Computed values

Within LAK + Boltzmann transport with a constant relaxation time, InNbS2 (P-6m2) (r2SCAN structure) (remark: the same calculation in r2SCAN missed its lab check on Hall coefficients for a constant mean free path) is found to have an ordinary low-field Hall coefficient RH for B ∥ a at 295 K (negative for electrons) of 0.806 ×10⁻¹⁰ m³/C, a low-field ordinary RH (295 K, H ∥ c) of 0.081 ×10⁻¹⁰ m³/C and a directional mean of the ordinary Hall coefficient for ωcτ ≪ 1 at 295 K (RH < 0 for electrons) of 0.565 ×10⁻¹⁰ m³/C.
Within HSE, interstitial Fe in GaN (gallium nitride) (charge +3, spin 5/2, about C3v symmetry, nucleus: N with 4 Ga at 1.96 to 2.02 Å, 2.53 Å from the atom with the most spin, mean of 3 alike) is found to have a p-projected spin magnetization within the atom's PAW sphere of 0.055 electrons.
Within r²SCAN, an O atom (bonded to 2 In and 2 Zn at 2.01 to 2.14 Å) in a-InZnO (In:Zn = 1:3) (defect-free, quenched sample 2) (remark: such values missed their lab check; a learned potential made the glass) is found to have a ¹⁷O C_Q of -2.22 MHz and a quadrupolar asymmetry parameter ηQ of 0.85.
Within rev-vdW-DF2, Si(nPr)(OMe)3 adsorbed on bare Co(0001) (coverage 0.68 per nm², intact) (remark: the same calculation in r2SCAN+rVV10 missed its lab check) is found to have an adsorption energy (negative if bound) of -1.18 eV.
the cleavage of adsorbed CH3CH2CH2CH2 into adsorbed CH3CH2CH2CH and one H adatom on the Si-terminated (021) face of TiSi2 in the C49 structure (lattice constants ordered a < c < b) was studied in RPBE//rev-vdW-DF2 (remark: not checked against measurements), where its reaction energy with each species adsorbed separately equals 0.49 eV.
Within rev-vdW-DF2, pseudomorphic copper on face-centred cubic cobalt (100) (remark: the same calculation in r2SCAN+rVV10 missed its lab check on wetting) is found to have a film growth energy per atom for ML 1 with unstrained bulk metal as the reference (negative sign = wetting) of -0.23 eV, an incremental formation energy per atom of layer 2 vs. unstrained bulk metal of 0.00 eV, an incremental formation energy per atom of layer 3 vs. unstrained bulk metal of 0.00 eV, a change in surface energy on adding the first monolayer, relative to the bulk metal of -0.61 J/m², an Eb per atom at 1 ML vs. free atoms (positive = bound) of 3.83 eV and an energy change per atom on swapping the first monolayer with the substrate's outermost layer of 0.60 eV.
Interstitial W in monoclinic hafnium oxide was studied in HSE, where its shortest W–O bond length, q = +6 equals 1.86 Å, its shortest W–O bond length, q = +5 equals 1.90 Å, its shortest W–O bond length, q = +4 equals 1.86 Å, its shortest W–O bond length, q = +3 equals 2.03 Å, its shortest W–O bond length, q = +2 equals 2.05 Å and its shortest W–O bond length, q = +1 equals 2.09 Å.
Within scalar-relativistic MP2, an isolated neutral Ru–Xe atom pair (lowest electronic state found, relative to the separate atoms) (remark: not checked against measurements) is found to have a potential energy of interaction with the atoms 2.6 Å apart of 0.215 eV, a potential energy of interaction with the atoms 2.8 Å apart of 0.122 eV, a potential energy of interaction with the atoms 3 Å apart of 0.022 eV and a potential energy of interaction with the atoms 3.25 Å apart of -0.028 eV.
Within harmonic transition-state theory on optB88-vdW//rev-vdW-DF2, the surface reaction BOC(CH3)(CHC(CH3)(O))(ads) → acac(ads) + B(ads) on Cu(111) (acac: acetylacetonate) (remark: the same calculation in rev-vdW-DF2 missed its lab check on barriers) is found to have a log10 k_fwd (s⁻¹) at 200 °C of -9.5, a log10 k_fwd (s⁻¹) at 300 °C of -5.7, a log10 k_fwd (s⁻¹) at 400 °C of -3.0 and a log10 of the site-normalized backward rate constant in s⁻¹ at unit coverages, 300 °C of 9.8.
Within ωB97M-V//r2SCAN+rVV10, the reaction C6H6O3P* + H* → PhPO3H2 at a full inhibitor layer of phenylphosphonic acid (bound by PhPO3H2 + OH* → PC6H6O3* + H2O; 3.6 per nm²) on a-Al2O3 with an OH site density of 7.2 sites/nm² (1.11 nm² cell) (remark: r2SCAN+rVV10 missed its lab check on layers' densities and losses; one patch of a glass that a learned potential made; other bonds change too; the slab has a lower form) is found to have an E_rxn, adsorbed final state of 1.56 eV, a ΔE_rxn to the separated products of 4.36 eV and an energy of desorption of the volatile product of 2.79 eV.
Within LAK on r2SCAN geometries, an O atom (bonded to 3 Ga; 3.73 Å from the defect) at interstitial H (charge +1; as a hydroxyl; nearest metals Ga at 2.4 Å, Ga at 2.4 Å, Ga at 2.7 Å, Ga at 2.7 Å and Ga at 2.7 Å) in Ga2O3 in the amorphous phase (remark: such values missed their lab check; a learned potential made the glass) is found to have a ¹⁷O C_Q of 4.82 MHz.
the aqueous reaction of H2SO4 with Si(NH2)2F–NHSiH3 (a molecular model of silicon nitride) to cleave the Si–N linkage (3 further explicit waters, etchant at 1 mol/L, its parts already together, associative path) was studied in B3LYP-D4/C-PCM (remark: this method missed its lab check; probably overstates the barrier, as another protonated group would leave first; ωB97M-V's Si-N barriers are far below those from measured etch rates), where its Gibbs free energy increase at 25 °C between the two points that define the ωB97M-V barrier equals 32.0 kJ mol⁻¹.